First-principles data

Compound; Symmetry; Case; Functional; Result
Ca2Ag3Au5P4; Pm; -; r²SCAN; "ρ 9.454 g/cm3; mean NN distance 2.524 Å; cell parameter a 7.818 Å; lattice parameter b 4.119 Å; cell parameter along the c axis 8.250 Å; β angle of the conventional unit cell 90.15 deg"
orthorhombic TaNb₂MoSe₈; Pmm2; Vac_{Se}⁰ defect (site 3 of 4), 24-atom cell, chemical potentials of the pure elements; rev-vdW-DF2; defect formation enthalpy ΔH_f 2.38 eV